Computed values

| Crystal | Case | Method | Remark | Result |
|---|---|---|---|---|
| beta-carborundum | Zn-for-Si substitution, charge -2, no free-carrier scattering, 1e20 defects/cm³ | PBEsol (partly with r²SCAN force constants) + T-matrix and Boltzmann transport | the same calculation in r2SCAN missed its lab check on dopants that give free carriers | mean phonon-defect scattering rate from the mass change alone (2 THz) 0.15 ns⁻¹; mean phonon-defect scattering rate from the mass change alone (3 THz) 0.97 ns⁻¹; mean phonon-defect scattering rate from the mass change alone (4 THz) 4.5 ns⁻¹; mean phonon-defect scattering rate from the mass change alone (6 THz) 77 ns⁻¹; mean phonon-defect scattering rate from the mass change alone (8 THz) 95 ns⁻¹; mean phonon-defect scattering rate from the mass change alone (12 THz) 45 ns⁻¹ |
| Cl-terminated (-111) surface of monoclinic HfO2 with 9.2 Cl atoms per nm² | reaction Hf(PEt3)* + 4 Cl* → Hf vacancy + HfCl4(PEt3)(g) at a top Hf atom (originally bonded to 4 O and 3 Cl), 1.31 nm² cell | rev-vdW-DF2//r²SCAN+rVV10 | not checked against measurements; a state may be metastable; includes the strain of a crowded layer; may include a rearrangement of the surface | desorption energy of the etch product 1.51 eV |
| gas-phase reaction CF2CCHC(CF2)OH → CF2CCC(CF2)OH + H | - | ωB97M(2)//PBE0-D3(BJ) | not checked against measurements | reaction enthalpy at 298 K 382.0 kJ/mol |
| CH2NH* → CH2* + NH* on Al-terminated RuAl(100) | - | optB88-vdW//rev-vdW-DF2 | the same calculation in rev-vdW-DF2 missed its lab check | activation barrier from the adsorbed reactant 1.34 eV; energy of the transition state relative to the gas-phase reactant -0.48 eV |